DFT results

We ran rev-vdW-DF2 on MoOBr3* on Mo(321) (remark: this method missed its lab check on binding energies; some starts fell apart, so it may be short-lived) and found that its harmonic free energy of adsorption at 10 Pa (200 °C) is -5.30 eV, its harmonic free energy of adsorption at 10 Pa (300 °C) is -4.99 eV and its harmonic free energy of adsorption at 10 Pa (400 °C) is -4.69 eV.

When Ru(dmbd)(CO)3 adsorbed on Ru(10-11) (dmbd: 2,3-dimethylbutadiene) is calculated with RPBE//rev-vdW-DF2 (remark: the same calculation in rev-vdW-DF2 missed its lab check on binding energies; some starts fell apart, so it may be short-lived), the harmonic free energy of adsorption at 10 Pa (200 °C) is 0.03 eV, the harmonic free energy of adsorption at 10 Pa (300 °C) is 0.37 eV and the harmonic free energy of adsorption at 10 Pa (400 °C) is 0.70 eV.